Zr2HfS2Se4 in P3m1
functional: revTPSS
conduction-band effective mass: 0.51 m0

monoclinic Ag2 Al1 Ga1 Se2 Te2 in C2
functional: r2SCAN
conduction-band effective mass: 0.13 m0

orthorhombic N2 Si1 Sr1 in Cmce
functional: PBEsol
conduction-band effective mass: 0.42 m0

Al4InP3Se3 in Pmm2
functional: r²SCAN+D3(BJ)-ATM
conduction-band effective mass: 0.37 m0

Sr2CdO2ClBr in I4mm
functional: HSE06
conduction-band effective mass: 0.31 m0

CsK2Ag3Sb2 in R-3m
functional: LDA
conduction-band effective mass: 0.25 m0

trigonal Al1 P1 Se1 Si1 in P3m1
functional: r²SCAN+D3(BJ)
conduction-band effective mass: 0.48 m0

triclinic Ag2 Nb5 O16 Ta1 in P1
functional: vdW-DF2
remark: doubtful
conduction-band effective mass: 1.84 m0